First-principles data

| formula | symmetry | system | functional | remark | result |
|---|---|---|---|---|---|
| Zr5Pb3Si | P63/mcm | cell and coordinates from the r²SCAN meta-GGA | LAK | - | ρ₀λ product along a (constant mean free path approximation) 29.5 ×10⁻¹⁶ Ω m²; ρ₀λ product along c (constant mean free path approximation) 16.0 ×10⁻¹⁶ Ω m²; ρλ product (constant mean free path, from the direction-averaged conductivity) 23.1 ×10⁻¹⁶ Ω m² |
| YRh3 | P63/mmc | r2SCAN structure | r2SCAN meta-GGA | - | ρ₀λ product along a (constant mean free path approximation) 11.8 ×10⁻¹⁶ Ω m²; ρ₀λ product along c (constant mean free path approximation) 15.5 ×10⁻¹⁶ Ω m²; ρλ product (constant mean free path, from the direction-averaged conductivity) 12.8 ×10⁻¹⁶ Ω m² |
| CaIrSi3 | I4mm | cell and coordinates from the r²SCAN meta-GGA | LAK | - | ρ₀λ product along a (constant mean free path approximation) 17.2 ×10⁻¹⁶ Ω m²; ρ₀λ product along c (constant mean free path approximation) 13.2 ×10⁻¹⁶ Ω m²; ρλ product (constant mean free path, from the direction-averaged conductivity) 15.6 ×10⁻¹⁶ Ω m² |
| Ni3Sn-type lanthanum trialuminide | P63/mmc | cell and coordinates from the r²SCAN meta-GGA | r2SCAN meta-GGA | - | ρ₀λ product along a (constant mean free path approximation) 38.1 ×10⁻¹⁶ Ω m²; ρ₀λ product along c (constant mean free path approximation) 12.9 ×10⁻¹⁶ Ω m²; ρλ product (constant mean free path, from the direction-averaged conductivity) 23.1 ×10⁻¹⁶ Ω m² |
| SrNi2Al9 | P6/mmm | cell and coordinates from the r²SCAN meta-GGA | r2SCAN+SOC | - | ρ₀λ product along a (constant mean free path approximation) 21.2 ×10⁻¹⁶ Ω m²; ρ₀λ product along c (constant mean free path approximation) 15.8 ×10⁻¹⁶ Ω m²; ρλ product (constant mean free path, from the direction-averaged conductivity) 19.0 ×10⁻¹⁶ Ω m² |
| C49 titanium disilicide | Cmcm | - | HSE06 hybrid DFT | not checked against measurements | ρ₀λ product along a (constant mean free path approximation) 19.5 ×10⁻¹⁶ Ω m²; ρ₀λ product along b (constant mean free path approximation) 44.2 ×10⁻¹⁶ Ω m²; ρ₀λ product along c (constant mean free path approximation) 18.4 ×10⁻¹⁶ Ω m²; product of bulk resistivity and electron mean free path, averaged over current directions, with constant mean free path 23.4 ×10⁻¹⁶ Ω m² |
| TiP-type hafnium phosphide | - | cell and coordinates from the r²SCAN meta-GGA | HSE06 hybrid DFT | - | ρ₀λ product along a (constant mean free path approximation) 22.9 ×10⁻¹⁶ Ω m²; ρ₀λ product along c (constant mean free path approximation) 38.1 ×10⁻¹⁶ Ω m²; ρλ product (constant mean free path, from the direction-averaged conductivity) 26.4 ×10⁻¹⁶ Ω m² |
| LaIr2Si2 | I4/mmm | cell and coordinates from the r²SCAN meta-GGA | r2SCAN+SOC | - | ρ₀λ product along a (constant mean free path approximation) 27.5 ×10⁻¹⁶ Ω m²; ρ₀λ product along c (constant mean free path approximation) 11.9 ×10⁻¹⁶ Ω m²; ρλ product (constant mean free path, from the direction-averaged conductivity) 19.2 ×10⁻¹⁶ Ω m² |
| La4B4Cl5 | C2/m | structure optimized with r2SCAN, axes chosen so that a > c > b | HSE06 hybrid DFT | - | ρλ product (constant mean free path, from the direction-averaged conductivity) 93.5 ×10⁻¹⁶ Ω m² |
| NbRh3 | P63/mmc | - | RPBE | not checked against measurements | ρ₀λ product along a (constant mean free path approximation) 10.0 ×10⁻¹⁶ Ω m²; ρ₀λ product along c (constant mean free path approximation) 8.30 ×10⁻¹⁶ Ω m²; product of bulk resistivity and electron mean free path, averaged over current directions, with constant mean free path 9.38 ×10⁻¹⁶ Ω m² |
| face-centered cubic barium metal | - | cell and coordinates from the r²SCAN meta-GGA | DFT (PBEsol) | the lattice has imaginary phonons at 295 K in one or more functionals | product of bulk resistivity and electron mean free path, ρ₀λ, for constant mean free path 29.5 ×10⁻¹⁶ Ω m² |
| thallium metal | P63/mmc | cell and coordinates from the r²SCAN meta-GGA | HSE06 hybrid DFT | - | ρ₀λ product along a (constant mean free path approximation) 12.8 ×10⁻¹⁶ Ω m²; ρ₀λ product along c (constant mean free path approximation) 8.78 ×10⁻¹⁶ Ω m²; ρλ product (constant mean free path, from the direction-averaged conductivity) 11.1 ×10⁻¹⁶ Ω m² |
| Li2CdGe | Fm-3m | cell and coordinates from the r²SCAN meta-GGA | DFT (PBEsol) | the lattice has imaginary phonons at 295 K in one or more functionals | product of bulk resistivity and electron mean free path, ρ₀λ, for constant mean free path 11.1 ×10⁻¹⁶ Ω m² |
| LuPtSn | P-62m | cell and coordinates from the r²SCAN meta-GGA | LAK | - | ρ₀λ product along a (constant mean free path approximation) 49.4 ×10⁻¹⁶ Ω m²; ρ₀λ product along c (constant mean free path approximation) 13.8 ×10⁻¹⁶ Ω m²; ρλ product (constant mean free path, from the direction-averaged conductivity) 26.6 ×10⁻¹⁶ Ω m² |
| A15 Mo3Pt | - | cell and coordinates from the r²SCAN meta-GGA | r2SCAN+SOC | the lattice has imaginary phonons at 295 K in one or more functionals | product of bulk resistivity and electron mean free path, ρ₀λ, for constant mean free path 10.2 ×10⁻¹⁶ Ω m² |
| MoBe12 | I4/mmm | cell and coordinates from the r²SCAN meta-GGA | r2SCAN meta-GGA | - | ρ₀λ product along a (constant mean free path approximation) 26.1 ×10⁻¹⁶ Ω m²; ρ₀λ product along c (constant mean free path approximation) 15.6 ×10⁻¹⁶ Ω m²; ρλ product (constant mean free path, from the direction-averaged conductivity) 21.3 ×10⁻¹⁶ Ω m² |
| L12 Pt3Al | - | cell and coordinates from the r²SCAN meta-GGA | DFT (PBEsol) | the lattice has imaginary phonons at 295 K in one or more functionals | product of bulk resistivity and electron mean free path, ρ₀λ, for constant mean free path 9.98 ×10⁻¹⁶ Ω m² |
| Zr7P4 | C2/m | structure optimized with r2SCAN, axes chosen so that a > c > b | HSE06 hybrid DFT | - | ρλ product (constant mean free path, from the direction-averaged conductivity) 31.2 ×10⁻¹⁶ Ω m² |
| CsCl-type RhIn | Pm-3m | r2SCAN structure | HSE06 hybrid DFT | the lattice has imaginary phonons at 295 K in one or more functionals | product of bulk resistivity and electron mean free path, ρ₀λ, for constant mean free path 15.5 ×10⁻¹⁶ Ω m² |
| ScPt2Sn | Fm-3m | cell and coordinates from the r²SCAN meta-GGA | r2SCAN+SOC | the lattice has imaginary phonons at 295 K in one or more functionals | product of bulk resistivity and electron mean free path, ρ₀λ, for constant mean free path 10.7 ×10⁻¹⁶ Ω m² |
| Zr3Cu4Ge2 | P-62m | cell and coordinates from the r²SCAN meta-GGA | r2SCAN meta-GGA | - | ρ₀λ product along a (constant mean free path approximation) 32.7 ×10⁻¹⁶ Ω m²; ρ₀λ product along c (constant mean free path approximation) 34.0 ×10⁻¹⁶ Ω m²; ρλ product (constant mean free path, from the direction-averaged conductivity) 33.2 ×10⁻¹⁶ Ω m² |
| Lu2Ni3Si5 | Ibam | r2SCAN-relaxed structure, c < a < b | r2SCAN+SOC | - | ρ₀λ product along a (constant mean free path approximation) 32.6 ×10⁻¹⁶ Ω m²; ρ₀λ product along b (constant mean free path approximation) 21.6 ×10⁻¹⁶ Ω m²; ρ₀λ product along c (constant mean free path approximation) 19.2 ×10⁻¹⁶ Ω m²; ρλ product (constant mean free path, from the direction-averaged conductivity) 23.2 ×10⁻¹⁶ Ω m² |
| rock-salt zirconium monocarbide | Fm-3m | cell and coordinates from the r²SCAN meta-GGA | LAK | - | product of bulk resistivity and electron mean free path, ρ₀λ, for constant mean free path 32.4 ×10⁻¹⁶ Ω m² |
| Zr3Rh5 | Cmcm | structure optimized with r2SCAN, axes chosen so that a > c > b | r2SCAN meta-GGA | - | ρ₀λ product along a (constant mean free path approximation) 22.5 ×10⁻¹⁶ Ω m²; ρ₀λ product along b (constant mean free path approximation) 26.9 ×10⁻¹⁶ Ω m²; ρ₀λ product along c (constant mean free path approximation) 27.4 ×10⁻¹⁶ Ω m²; ρλ product (constant mean free path, from the direction-averaged conductivity) 25.4 ×10⁻¹⁶ Ω m² |